Computed values

Crystal & Case & Method & Remark & IE from the bulk valence band edge (two-face mean) [eV] \\
\hline
free-standing (010) slab of polar orthorhombic (Pca21) HfO2 with 6 cation layers & top and bottom surfaces each losing 2 O per 26 Å² cell and gaining 2 F per O lost, polar direction c & HSE06 on r2SCAN+rVV10 geometries & this method missed its lab check; the k-mesh can miss a band edge & 8.46 \\